Calculated properties

* Mn2Zr3O8 (manganese zirconium oxide) (P4_332), double counting: following, bands: pbesol, kelvin: 600: PBEsol+DMFT at 600 K, paramagnetic gap of the paramagnet by DMFT 4.2 eV, paramagnet's largest lasting local moment along one axis by DMFT 4.82 μB, largest instantaneous local moment along one axis by DMFT 4.84 μB
* AgVF5 (silver vanadium fluoride) (C2/c), double counting: following, bands: pbesol, kelvin: 600: PBEsol+DMFT at 600 K, paramagnetic gap of the paramagnet by DMFT 0.0 eV, paramagnet's largest lasting local moment along one axis by DMFT 1.95 μB, largest instantaneous local moment along one axis by DMFT 2.14 μB
* Fe5O8 (iron oxide) (P4_32_12), double counting: following, bands: pbesol, kelvin: 600: PBEsol+DMFT at 600 K, paramagnetic gap of the paramagnet by DMFT 1.1 eV, paramagnet's largest lasting local moment along one axis by DMFT 4.68 μB, largest instantaneous local moment along one axis by DMFT 4.71 μB
* Ti5O8 (titanium oxide) (Cmcm), double counting: following, bands: r2scan, kelvin: 600: r2SCAN+DMFT at 600 K, paramagnetic gap of the paramagnet by DMFT 0.0 eV, paramagnet's largest lasting local moment along one axis by DMFT 0.98 μB, largest instantaneous local moment along one axis by DMFT 1.42 μB
* Mg4VO5 (magnesium vanadium oxide) (I4/m), double counting: following, bands: r2scan, kelvin: 600: r2SCAN+DMFT at 600 K, paramagnetic gap of the paramagnet by DMFT 3.5 eV, paramagnet's largest lasting local moment along one axis by DMFT 2.92 μB, largest instantaneous local moment along one axis by DMFT 2.99 μB
* GdFeO3-type YTiO3, double counting: following, bands: pbesol, kelvin: 600: PBEsol+DMFT at 600 K, paramagnetic gap of the paramagnet by DMFT 0.7 eV, paramagnet's largest lasting local moment along one axis by DMFT 0.90 μB, largest instantaneous local moment along one axis by DMFT 1.32 μB; vs experimental value: YTiO3 (perovskite, Pnma): band gap 1.0 eV (Mott insulator)
* MoBO3 (R-3c), double counting: following, bands: r2scan, kelvin: 600: r2SCAN+DMFT at 600 K, paramagnetic gap of the paramagnet by DMFT 2.3 eV, paramagnet's largest lasting local moment along one axis by DMFT 2.90 μB, largest instantaneous local moment along one axis by DMFT 3.00 μB
* calcite-type vanadium(III) borate, double counting: following, bands: pbesol, kelvin: 600: PBEsol+DMFT at 600 K, paramagnetic gap of the paramagnet by DMFT 1.5 eV, paramagnet's largest lasting local moment along one axis by DMFT 1.98 μB, largest instantaneous local moment along one axis by DMFT 2.16 μB